Computed values

InPS2Te2 (C2), -3% biaxial strain in the (001) plane by PBE+D3(BJ) (remark: doubtful) => unit-cell edge length b 9.238 angstrom
Al1 Cr1 Fe1 Sb1 (P2<sub>1</sub>, #4), [001] axis strained uniaxially by +2% by DFT (r2SCAN) (remark: doubtful: the average over energy may be far from the value at the Fermi level itself, and can even change the other way) => average DOS within approximately ±0.2 eV of the Fermi level 0.521 states/eV per atom, spin polarisation near the Fermi level -16.35 %
Hf2 N5 V3 (R-3m, #166), (0001) plane strained biaxially by +1.6% by DFT (PBEsol) => strain perpendicular to the (0001) plane -1.522 %
Sn4GeS3Te2 (R3m), -1% biaxial strain in the (0001) plane by DFT (PBE) => a-axis lattice constant 4.184 angstrom, lattice constant c 53.37 angstrom, density 5.534 g/cc, average nearest-neighbor distance 2.881 angstrom, shortest S–neighbor distance in the first coordination shell 2.706 angstrom, longest center-to-vertex distance in the S coordination polyhedron 3.082 angstrom
Mo7 Ru1 (Im-3m, #229) by DFT (PBE) => computed band gap 0.00 eV
MoSSe (P-3m1) by DFT (LDA) => computed min. direct gap 1.582 eV
Cl3 Cs2 Fe2 I3 (Cm, #8) by MACE-MPA-0 (machine-learned potential) (remark: doubtful: it relaxed to a cell whose proportions differ from the given one's by over 8%) => ΔH<sub>f</sub> -1.10 eV atom⁻¹
Ag1 Cr1 F6 Pd1 (P-31c, #163) by PBE+U => a-axis lattice constant 5.661 angstrom, lattice constant c 8.997 angstrom